DFT results

We ran PBEsol on Al₂CuNi [P4/mmm, tetragonal] ((001) plane strained biaxially by +2.4%) (remark: doubtful) and found that its mean in-plane stress, positive in tension is 3.056 GPa.
We ran r2SCAN on B1 sodium fluoride ((001) plane strained biaxially by +2%) and found that its mean in-plane stress, positive in tension is 2.289 GPa.
When Ge₃Si₂ [R3m, rhombohedral] (under biaxial strain of +3% in the (100) plane, other dimensions fixed) is calculated with PBEsol, the mean in-plane stress, positive in tension is 5.145 GPa.
When AlGa₃InSb₅ [Imm2, orthorhombic] ((001) plane strained biaxially by +2.4%) is calculated with PBE+D4, the mean in-plane stress, positive in tension is 1.580 GPa.